DFT results

r2SCAN+rVV10 gives a surface O atom (bonded to H and Ti, and to Ti of the adsorbate; donating an H bond to O; 0.2 Å below the adsorbate-free surface's top heavy atom) beside the adsorbed product of the step O-Ti(NMe2)3* + H2O → O-Ti(NMe2)2(OH)* + HNMe2 (earlier: Ti(NMe2)4 binds at O-H and loses NMe2 as HNMe2) on hydroxylated anatase TiO2(001), with 4.7 terminal OH per nm² (coverage 0.78 per nm²) (remark: the real surface's full reconstruction is left out; the product may have lower forms) an interatomic distance between bonded O and H atoms of 0.98 angstrom, an interatomic distance between bonded O and Ti atoms of 1.85 angstrom, a length of the O-Ti bond to the adsorbed species of 2.26 angstrom and a H···O distance as donor D in D–H···O of 2.03 angstrom.
HISS predicts that O at a substitutional site in diamond-cubic Ge (No. 227) (total spin moment of 0 μB in the 0 charge state and 1 μB in the -1 charge state) (remark: it has rearranged away from the named sites; from an extrapolated curve; such barriers missed their lab check, and real ones can be far lower) has a classical barrier to hole trapping by the defect in charge state -1, from configuration-coordinate curves of 0.27 eV.
PW6B95-D3(BJ)//ωB97X-D3(BJ) predicts that the reactant complex of the gas-phase abstraction Ru(cymene)(tmm) + H → Ru(cyclo[C(C(CH3)2)CHCHC(CH3)CHCH])(tmm) + H2 (doublet; cymene: p-cymene, tmm: trimethylenemethane) (remark: not checked against measurements) has a 298 K enthalpy referenced to the isolated reactants of 0.4 kJ mol⁻¹.
HISS gives the Sb–vacancy pair in diamond cubic Si (No. 227) (total spin moment of 0 μB in the +1 charge state and 1 μB in the 0 charge state) (remark: the spin is unsure; this method missed its lab check) a (+/0) donor level above the valence band of 0.31 eV and a (+/0) donor level below the conduction band of 1.11 eV.